We ran HSE06-D3(BJ)//r2SCAN+rVV10 with a ωB97M-V cluster correction on the etch step (*O)HfF3 + HCl(g) → *OH + HfClF3(g) (HCl breaking the last Hf-O back bond; once the site has reacted with 2 HF; Hf in place of the reacting Si atom; the site also has a dative bond to *OH) on hydroxylated (101) face of α-cristobalite (SiO₂) bearing 4.9 Q³ silanols per nm² (1.63 nm² cell) (remark: r2SCAN+rVV10 missed its lab check on barriers; a higher saddle may lie on the way; the products lie above the transition state; the reference surface relaxed to a lower form; the saddle covers only a later part of the step) and found that its activation barrier (from the adsorbed state) is 0.70 eV, its transition-state energy (relative to the separated reactants) is 0.40 eV and its overall barrier (largest rise from any state to a later one, desorption included) is 1.67 eV. We ran optB88-vdW//r2SCAN+rVV10 on the reaction HfCpCl3 → Hf(C5H5)Cl2* + Cl* (HfCpCl3 = trichloro(cyclopentadienyl)hafnium) at a full inhibitor layer of (dimethylamino)trimethylsilane (bound by SiMe3(NMe2) → SiC5H14N* + ½ H2; 1.9 per nm²) on bare Ru(0001) surface (1.57 nm² cell) (remark: not checked against measurements; from a constrained structure, not a true saddle; the inhibitors move aside, over an unknown barrier; the top may be a constrained point on the way into the layer) and found that its transition-state energy (relative to the separated reactants) is -0.28 eV and its shift of the transition-state energy by the inhibitor (inhibited less uninhibited surface, each at its best site) is 2.00 eV. When diffusion of interstitial boron in titanium aluminide (TiAl) (P4/mmm, tetragonal) (in the slowest direction, within the (001) plane) is calculated with RPBE + harmonic transition-state theory on rescaled r2SCAN geometries and vibrations (remark: not checked against measurements; run without spin, though r2SCAN would give the crystal moments), the log10 of the diffusivity in m²/s (100 °C) is -33.2, the log10 of the diffusivity in m²/s (400 °C) is -20.8, the log10 of the diffusivity in m²/s (800 °C) is -15.0, the activation energy of diffusion (Arrhenius slope at 400 °C) is 2.07 eV and the log10 of the diffusion prefactor D0 in m²/s (400 °C) is -5.3. We ran PBE0-D3(BJ) on the gas-phase reaction LiCl → Li + Cl (remark: not checked against measurements) and found that its bond dissociation enthalpy at 298 K is 451.0 kJ/mol and its reaction entropy at 298 K and 1 bar is 91 J/(mol K).